DFT results

orthorhombic Mn₂Co₃PtNi₂ (Cmmm) by DFT (r2SCAN) -> D_calc 10.20 g/cm³, average nearest-neighbor distance 2.544 Å, a 7.306 Å, unit cell dimension b 7.398 Å, unit-cell edge length c 3.611 Å, average distance between Mn and its 12 nearest neighbours 2.584 Å
Y6Zn5Al (Cmmm), (010) surface, 15.0 Å film by optPBE-vdW -> density of states N(E) averaged over approximately EF ± 0.2 eV 0.932 states/eV per atom
monoclinic ordered NbRhAs₀.₇₅P₀.₂₅ (Pm) by DFT-PBEsol -> longitudinal wave velocity of the polycrystalline aggregate 5.919 km s⁻¹, transverse wave speed cT in a polycrystalline solid 2.892 km s⁻¹, Debye characteristic temperature from elastic data 393.7 K
monoclinic ordered Cd₀.₅Hg₀.₂₅Zn₀.₂₅Te (Pm), Vac_Te⁰ (next to 3 Cd and 1 Zn), 32-atom cell, from the pure elements by SevenNet-l3i5 (machine-learned potential) -> energy of formation 2.19 eV
Rh3Ni3Cu2Al8 (P4/mmm), neutral Cu-on-Rh antisite (site 1 of 3), 32-atom cell, from the pure elements by DFT-PBEsol -> energy of formation 1.42 eV
orthorhombic Zr₃C₂ (Immm) by DFT-PBEsol -> density of states N(E) averaged over approximately EF ± 0.4 eV 0.484 states/eV per atom, Hill-averaged shear modulus GH 112.2 GPa, modulus of elasticity (Hill average) 275.6 GPa, Poisson's ratio (Hill) 0.228, longitudinal wave velocity of the polycrystalline aggregate 7.019 km s⁻¹, transverse wave speed cT in a polycrystalline solid 4.167 km s⁻¹
SrPtAuIn (R3m), Sn substituting for In, 1 in 8 by r²SCAN+SOC (remark: doubtful: the average over energy may be far from the value at the Fermi level itself, and can even change the other way) -> density of states N(E) averaged over approximately EF ± 0.4 eV 0.395 states/eV per atom
tetragonal IrAl₅ (I4/mcm), Alᵢ⁰, 24-atom cell, Ir-rich by DFT-PBEsol -> energy of formation 1.79 eV
orthorhombic La₃In₅ (Cmcm) by HISS -> bulk modulus B 56 GPa
corundum-type V₂O₃, (112̄0) surface plane, 4.8 Å film by r²SCAN+D3(BJ)-ATM -> electron work function 4.03 eV [observed: V2O3 (R-3c): work function 4.9 eV (average for clean surface)]
hexagonal ordered Mo₀.₅W₀.₅STe (P6̄m2), Cr_Mo, 1 in 4 by SevenNet-l3i5 (machine-learned potential) (remark: doubtful: it includes the strain energy of another functional's geometry) -> substitution energy 0.62 eV
cubic Cs₂RbScF₆ (Fm3̄m), (110) surface plane, 9.9 Å film by DFT (r2SCAN) -> conduction band minimum below the vacuum level 1.21 eV
monoclinic TeAsI (C2/m) by HSE06+D3(BJ) -> theoretical widest gap in the density of states around EF 0.957 eV, theoretical E_gap (HOMO-LUMO) 0.957 eV
tetragonal Sr₃MnFeO₇ (I4mm), N_O (next to 1 Fe and 1 Mn), 1 in 28 by DFT (r2SCAN) (remark: doubtful) -> total spin moment per cell 26.83 μ_B
NbRh₂Al₃, (110)-oriented slab, about 8 Å thick (on the ordered crystal's own axes) by BEEF-vdW -> theoretical energy band gap 0.00 eV
AuCu4Sn3 (Pmm2), neutral Sn-on-Au antisite, 32-atom cell, from the pure elements by hybrid DFT (HSE06) (remark: doubtful: it includes the strain energy of another functional's geometry) -> energy of formation -0.62 eV
cubic SrSnF₆ (Fm3̄m), (001) surface plane, 17.5 Å film by DFT (r2SCAN) -> conduction band minimum below the vacuum level 3.46 eV
Zr2TiSiO8 (Cmm2), neutral Ti vacancy, 48-atom cell by DFT-PBEsol (remark: doubtful: the moment doesn't fit the electron count, so bands are partly filled on this k-mesh) -> total spin moment per cell 2.559 μ_B, maximum local spin moment 0.427 μ_B
triclinic SiAsS (P1̄), freestanding sheet, 2 layers by r²SCAN+D3(BJ) -> cleavage energy Ecl 0.29 J/m²
tetragonal MgY₄Rh₅ (P4/mmm), Ti_Y (14-fold site), 1 in 16 by DFT (r2SCAN) -> substitution energy 0.39 eV
tetragonal La₈Zn (I4/mmm) by r²SCAN+SOC -> density of states N(E) averaged over approximately EF ± 0.2 eV 1.390 states/eV per atom
rhombohedral Ba₃Ca₃As₄P₂ (R32) by MACE-MPA-0 (machine-learned potential) -> cell volume per atom 30.6 Å3/atom
β-KSiH₃, Ga_Si, 1 in 8 by DFT-PBEsol -> total spin moment per cell 1 μ_B, maximum local spin moment 0.044 μ_B
tetragonal Ti₈Ru₃Pd (P4/mmm), Vac_Ru⁰ (site 2 of 2), 48-atom cell by r²SCAN+SOC -> density of states N(E) averaged over approximately EF ± 0.4 eV 0.865 states/eV per atom
cubic IrSbTe (P2₁3), (001) surface plane, 6.4 Å film by N12-SX -> valence band maximum below the vacuum level 4.81 eV
orthorhombic ordered In₀.₆Al₀.₄As₀.₈Sb₀.₂ (Imm2) by r²SCAN+D3(BJ) -> cell volume per atom 27.0 Å3/atom
monoclinic ordered CdS₀.₆Se₀.₄ (C2), Vac_S⁰ (site 2 of 2), 30-atom cell, from the pure elements by r²SCAN+D3(BJ) -> energy of formation 3.13 eV
orthorhombic Ti₅B₆ (Cmmm), W_Ti (site 3 of 3), 1 in 20 by hybrid DFT (HSE06) (remark: doubtful: the average over energy may be far from the value at the Fermi level itself, and can even change the other way) -> density of states N(E) averaged over approximately EF ± 0.4 eV 0.285 states/eV per atom
hexagonal YCuSi (P6₃/mmc), Sc_Y, 1 in 8 by DFT-PBEsol -> substitution energy 0.35 eV
monoclinic BiRhBr₆ (C2) by r²SCAN+D3(BJ) -> theoretical Eg (direct) 1.585 eV
monoclinic Nb₂ReWSe₈ (Cm) by rVV10 -> bulk modulus B 50 GPa
CaVAs2O8 (C2/m), (100) surface, 4.0 Å film by DFT-PBEsol (remark: doubtful: the gap is so narrow that the bands may be crossed or inverted) -> theoretical energy band gap 0.03 eV